According to r²SCAN, a free-standing (111) slab, 3.02 nm thick, of wolfram in Im-3m (33-layer slab) (remark: not checked against measurements) has an excess energy over the bulk crystal (0 K) of 0.252 eV/atom and an excess energy per nominal surface area (0 K) of 3.83 J/m².